Computed values

A two-dimensional (2D) nanosheet of GeO was studied in DFT (r2SCAN), where its hole conductivity effective mass (directional harmonic mean) equals 2.463 m0. A two-dimensional (2D) nanosheet of beta-H2CdO2 (2 layers) was studied in PBE+D3(BJ) (remark: doubtful), where its hole conductivity effective mass (directional harmonic mean) equals 1.158 m0. Pb2ZrTiO6 (Amm2) was studied in DFT (r2SCAN), where its hole conductivity effective mass (directional harmonic mean) equals 0.587 m0. A two-dimensional (2D) nanosheet of Sn3ZnO4 was studied in DFT (r2SCAN), where its hole conductivity effective mass (directional harmonic mean) equals 4.809 m0. Within rVV10, a two-dimensional (2D) nanosheet of CrOCl (Pmmn, No. 59) (3 layers) is found to have a hole conductivity effective mass (directional harmonic mean) of 0.733 m0 and a maximum local spin moment of 2.400 μ_B. Within DFT (PBE), Mg8As4Br3Cl (R-3m) (remark: doubtful) is found to have a hole conductivity effective mass (directional harmonic mean) of 0.257 m0. Within DFT (PBEsol), ordered In0.5GaAl0.5O3 (R3, No. 146) (remark: doubtful) is found to have a hole conductivity effective mass (directional harmonic mean) of 1.447 m0. Within DFT (PBEsol), Ag4Zn2Si2S7O (P1, No. 1) (remark: doubtful) is found to have a hole conductivity effective mass (directional harmonic mean) of 1.575 m0. Within DFT (PBEsol), MgSO4 (Cmcm) (remark: doubtful) is found to have a hole conductivity effective mass (directional harmonic mean) of 2.631 m0. Within DFT (LDA), ordered In0.8Al0.2P0.6As0.4 (Cm, No. 8) is found to have a hole conductivity effective mass (directional harmonic mean) of 0.100 m0. Within mBJ, Al8Sb3As3Bi2 (Fmm2) is found to have a hole conductivity effective mass (directional harmonic mean) of 0.206 m0. Within revPBE+SOC, ordered KAl0.5In0.5Te2 (I-42m, No. 121) is found to have a hole conductivity effective mass (directional harmonic mean) of 0.680 m0. Within DFT (LDA), ordered ZrSn0.5Ge0.5SiN4 (Pm, No. 6) (remark: doubtful) is found to have a hole conductivity effective mass (directional harmonic mean) of 1.596 m0. Within DFT (PBE), Ba4Hf2Zr2S11O (I4/mmm, No. 139) (remark: doubtful) is found to have a hole conductivity effective mass (directional harmonic mean) of 0.622 m0. ordered ZnS0.8Se0.2 (R3m, No. 160) was studied in optB88-vdW, where its hole conductivity effective mass (directional harmonic mean) equals 0.394 m0. MnCdV2O7 (C2, No. 5) was studied in DFT (PBE), where its hole conductivity effective mass (directional harmonic mean) equals 2.353 m0, its shear modulus (VRH average) equals 20.14 GPa, its Hill-averaged Young's modulus equals 55.79 GPa, its highest Γ-point phonon frequency of the simulation cell equals 833.7 cm^-1, its maximum local spin moment equals 3.896 μ_B and its mixing energy relative to Mn2V2O7 and Cd2V2O7 in the C2/m structure equals 0.992 meV atom⁻¹. Within PBE+D4, zinc-blende CdS (F-43m) is found to have a hole conductivity effective mass (directional harmonic mean) of 0.279 m0, a shear modulus (VRH average) of 16.04 GPa, a Hill-averaged Young's modulus of 44.02 GPa, an elastic constant C11 of 68.90 GPa, an elastic constant C12 of 51.96 GPa and an elastic constant C44 of 24.55 GPa. In the lab, CdS (P63mc) shows a Young's modulus of 45 GPa. In the lab, CdS (hexagonal, P63mc) shows a shear modulus of 15 GPa (polycrystal, 293 K). In the lab, CdS (wurtzite, P63mc) shows a hole mass of 0.8 m_e. ordered W0.25Mo0.75TeS0.25Se0.75 (Pm, No. 6) was studied in LAK, where its hole conductivity effective mass (directional harmonic mean) equals 1.301 m0. Within DFT (LDA), Pb3S2Se (P-3m1, No. 164) (remark: doubtful) is found to have a hole conductivity effective mass (directional harmonic mean) of 0.118 m0. InGaScAlO6 (Cm, No. 8) was studied in revPBE (remark: doubtful), where its hole conductivity effective mass (directional harmonic mean) equals 2.551 m0. Within DFT (PBEsol), ordered YSc0.5Ga0.5AlN3 (C2, No. 5) is found to have a hole conductivity effective mass (directional harmonic mean) of 0.412 m0. B-Ta2O5 was studied in WC, where its hole conductivity effective mass (directional harmonic mean) equals 3.760 m0. Within DFT (PBE), MgGe2O5 (P-1, No. 2) (remark: doubtful) is found to have a hole conductivity effective mass (directional harmonic mean) of 2.969 m0. La3YGe2I4 (Pm, No. 6) was studied in PBE+D3(BJ) (remark: doubtful: the gap is so narrow that the bands may be inverted), where its hole conductivity effective mass (directional harmonic mean) equals 0.709 m0.